Computed values

## Nb$_{12}$Au$_3$Al [Pmmm, no. 47]
DFT-r2SCAN results
CIELAB lightness L*: 84
colour parameter a*: 1
yellowness (b*): 2
C* (CIELAB color): 2

## ordered CaPd$_2$Ge$_{0.5}$Si$_{0.5}$ [P$\bar{3}$m1, no. 164]
DFT-r2SCAN results
CIELAB lightness L*: 75
colour parameter a*: 9
yellowness (b*): 11
C* (CIELAB color): 14

## TiV2W [P4/mmm]
DFT-r2SCAN results
CIELAB lightness L*: 77
colour parameter a*: 2
yellowness (b*): 1
C* (CIELAB color): 2

## PtTi$_6$N$_4$ [Cmcm, no. 63]
DFT-r2SCAN results
CIELAB lightness L*: 78
colour parameter a*: 2
yellowness (b*): 3
C* (CIELAB color): 3

## Rh$_5$Be$_6$Zn [Immm, no. 71]
DFT-r2SCAN results
CIELAB lightness L*: 77
colour parameter a*: 0.00
yellowness (b*): -1
C* (CIELAB color): 1

## ScNi2Ge2 [P4/nmm]
DFT-r2SCAN results
CIELAB lightness L*: 74
colour parameter a*: 3
yellowness (b*): -1
C* (CIELAB color): 3

## CuInTiS$_4$ [Imma, no. 74]
DFT-r2SCAN results
CIELAB lightness L*: 57
colour parameter a*: 10
yellowness (b*): -3
C* (CIELAB color): 10

## Y$_2$AgGa$_3$ [P3m1, no. 156]
DFT-r2SCAN results
CIELAB lightness L*: 81
colour parameter a*: -1
yellowness (b*): 6
C* (CIELAB color): 6